With HSE06 ΔSCF on r2SCAN geometries, we obtain for a Sn–Al defect pair (Sn_{Ga}–Al_{Ga}) in beta-gallium sesquioxide (No. 12) (charge +1, on the Ga site with 6 O at 1.94 to 2.07 Å, atom: Sn with 6 O at 2.01 to 2.11 Å, part of the defect) (remark: such values missed their lab check, which had only other elements) a ΔEB(Sn 3d) relative to Sn_Ga (q = +1) of 0.03 eV.

Calculations on a Ta–Sn defect pair (Ta_{Hf}–Sn_{Hf}) in monoclinic hafnium(IV) oxide (No. 14) (charge -1, atom: Sn with 7 O at 2.12 to 2.58 Å, part of the defect) with HSE06 ΔSCF on r2SCAN geometries (remark: such values missed their lab check, which had only other elements) yield a ΔEB(Sn 3d) relative to Sn_Hf (q = 0) of -2.23 eV.

With HSE06 ΔSCF on r2SCAN geometries, we obtain for a Sn–Mg defect pair (Sn_{Ga}–Mg_{Ga}) in cubic gallium monoarsenide (charge 0, atom: Sn with 4 As at 2.57 to 2.61 Å, part of the defect) (remark: such values missed their lab check, which had only other elements; one k-point can split like atoms by about 0.3 eV) a ΔEB(Sn 3d) relative to Sn_Ga (q = +1) of -0.26 eV.

With HSE06 ΔSCF on r2SCAN geometries, we obtain for a N–F defect pair (N_{O}–F_{O}) in romarchite (tin(II) oxide) (charge 0, atom: Sn with 1 N at 2.16 Å, 2 O at 2.17 to 2.29 Å and 1 F at 2.44 Å, 2.2 Å from the defect) (remark: such values missed their lab check, which had only other elements) a Sn 3d BE shift vs. pristine crystal of -0.17 eV.